C8H6AgN3 (space group P21/c) was studied in r2SCAN+SOC, where its r2SCAN Eg w/ SOC equals 2.28 eV. Within r2SCAN+SOC, AgBiCr2O8 (space group P-3m1) is found to have a r2SCAN Eg w/ SOC of 1.70 eV. Within r2SCAN+SOC, NaAcRuH6 (space group P3m1) is found to have a r2SCAN Eg w/ SOC of 1.57 eV. SrHfO3 (space group Imma) was studied in r2SCAN+SOC, where its r2SCAN Eg w/ SOC equals 4.58 eV. Experiment gives SrHfO3 (cubic perovskite, Pm-3m) a band gap of 6.1 eV. Lu(OH)3 (space group R-3) was studied in r2SCAN+SOC, where its r2SCAN Eg w/ SOC equals 4.85 eV. Within r2SCAN+SOC, AgPdIO6 (space group P-31c) is found to have a r2SCAN Eg w/ SOC of 1.03 eV. Fr2TlLuF6 (space group Fm-3m) was studied in r2SCAN+SOC, where its r2SCAN Eg w/ SOC equals 4.83 eV. C8H20I4N2Pb (space group P21/c) was studied in r2SCAN+SOC, where its r2SCAN Eg w/ SOC equals 1.54 eV. Within r2SCAN+SOC, C15H18N4O2 (space group P-1) is found to have a r2SCAN Eg w/ SOC of 3.79 eV. SnO2Se2Cl8 (space group C2/c) was studied in r2SCAN+SOC, where its r2SCAN Eg w/ SOC equals 3.14 eV. Within r2SCAN+SOC, C38H34Br2P2Pd (space group P-1) is found to have a r2SCAN Eg w/ SOC of 2.36 eV. Within r2SCAN+SOC, Ba3Ti4Ta4O21 (space group C2/c) is found to have a r2SCAN Eg w/ SOC of 2.73 eV. Within r2SCAN+SOC, K2PbP2O7 (space group P-1) is found to have a r2SCAN Eg w/ SOC of 4.42 eV. Within r2SCAN+SOC, C11H10N4O (space group Aea2) is found to have a r2SCAN Eg w/ SOC of 3.37 eV. C4H4FN3O (space group P2_1/c) was studied in r2SCAN+SOC, where its r2SCAN Eg w/ SOC equals 3.16 eV. Ge2Se3S (space group Cm) was studied in r2SCAN+SOC, where its r2SCAN Eg w/ SOC equals 1.39 eV.